Simulation summary

RPBE//rev-vdW-DF2 predicts that ring-C5 adsorbed on Mo(110) (ring-C5: a ring of bare carbon atoms) (remark: the same calculation in rev-vdW-DF2 missed its lab check) has a formation energy (against CH4(g) and H2(g)) of 8.53 eV. rev-vdW-DF2 predicts that TaCp(CO)2 adsorbed on Si-terminated TaSi2(10-12) (remark: this method missed its lab check; the surface itself rearranges) has a formation energy (against Ta(s), CH4(g), H2O(g) and H2(g)) of 6.86 eV.